Relaxed structures from a DFT study of the aqueous oxidation of the Si-Si bond of Si(SiH3)2F-SiH3 (a cluster model of silicon) by H2SO5; 3 further explicit waters, its parts already together

They can include metastable forms and fragments. Learned potentials proposed many of the starting structures.

The reactants' complex (1 F, 17 H, 8 O, 1 S and 4 Si atoms, singlet), relaxed in B3LYP-D4 in a continuum of water:
31
pbc="F F F"
F -0.609 -1.862 3.747
Si -0.7 -1.008 2.316
Si -2.972 -1.151 1.708
Si 0.722 -2.143 0.821
Si 0.022 1.167 2.853
O 0.25 3.069 -0.776
O -0.422 2.231 -1.731
S -1.425 1.157 -0.957
O -1.82 0.366 -2.123
O -0.58 0.444 -0.017
O -2.493 1.922 -0.36
O 2.424 1.495 -0.652
O 0.001 -1.221 -3.135
O 2.186 -0.174 -2.785
H -3.579 -2.318 2.405
H -3.721 0.068 2.11
H -3.13 -1.346 0.245
H 1.874 -1.296 0.42
H 1.259 -3.364 1.484
H -0.007 -2.573 -0.4
H 1.309 1.487 2.185
H 0.24 1.256 4.325
H -0.989 2.186 2.478
H -0.038 -2.069 -2.655
H 2.41 0.992 0.18
H 2.258 0.409 -1.983
H 3.284 1.945 -0.664
H 1.107 2.567 -0.66
H 0.985 -0.758 -2.943
H 2.877 -0.849 -2.689
H -0.721 -0.631 -2.747

The products' complex (1 F, 17 H, 8 O, 1 S and 4 Si atoms, singlet), relaxed in B3LYP-D4 in a continuum of water:
31
pbc="F F F"
F -0.362 1.933 -3.283
Si 0.335 1.472 -1.857
Si 0.172 3.362 -0.467
Si 2.486 0.727 -2.464
Si -0.928 -1.336 -1.829
O -0.654 0.239 -1.341
O 1.239 -1.348 0.755
S 1.718 -0.114 1.39
O 1.805 0.992 0.438
O 0.606 0.293 2.465
O 2.911 -0.292 2.195
O -2.513 -1.857 2.039
O -0.397 -3.095 1.945
O -1.753 0.466 1.204
H -0.682 4.388 -1.126
H 1.525 3.944 -0.28
H -0.42 3.04 0.853
H 2.809 -0.602 -1.895
H 3.489 1.723 -2.009
H 2.584 0.632 -3.948
H -1.479 -2.076 -0.679
H -1.912 -1.32 -2.936
H 0.339 -1.935 -2.303
H -0.065 -3.298 2.835
H -3.145 -2.267 1.422
H -0.284 0.419 2.025
H -1.578 -2.431 2.01
H -1.513 0.488 0.249
H 0.266 -2.473 1.537
H -2.301 -0.925 1.685
H -2.298 1.25 1.372

An intermediate (1 F, 17 H, 8 O, 1 S and 4 Si atoms, singlet), relaxed in B3LYP-D4 in a continuum of water:
31
pbc="F F F"
F 3.375 1.193 0.95
Si 1.902 0.198 0.753
Si 3.184 -1.738 1.143
Si 0.869 1.29 2.575
Si 1.598 1.058 -1.437
O 0.343 -0.742 0.266
O -0.156 -1.606 1.36
S -1.767 -1.592 1.346
O -2.181 -2.145 0.051
O -2.085 -2.434 2.472
O -2.191 -0.198 1.505
O -2.168 0.968 -2.594
O -1.429 -1.488 -2.285
O -2.18 1.749 -0.123
H 3.774 -1.732 2.514
H 2.448 -3.024 0.991
H 4.34 -1.789 0.2
H 0.184 0.386 3.539
H -0.161 2.255 2.089
H 1.853 2.085 3.364
H 2.875 1.592 -1.988
H 1.082 0.074 -2.431
H 0.627 2.191 -1.424
H -1.377 2.281 0.037
H -1.717 -0.522 -2.454
H -1.539 1.481 -3.133
H -3.034 1.067 -3.027
H -1.696 -1.729 -1.321
H -0.453 -1.508 -2.332
H -2.146 0.925 0.493
H -2.172 1.454 -1.101
